BaFe2V2O8 (P1)
functional: PBE+U
maximum site-projected spin moment: 3.730 μ_B

Sb2FeAlO6 (C2/m)
functional: WC
remark: doubtful
maximum site-projected spin moment: 2.254 μ_B

FeNi3Ge2O8 (P2_1/c)
functional: r²SCAN
maximum site-projected spin moment: 3.630 μ_B

orthorhombic Ca3Mn2O7 (Cmc2_1)
functional: LDA
maximum site-projected spin moment: 2.804 μ_B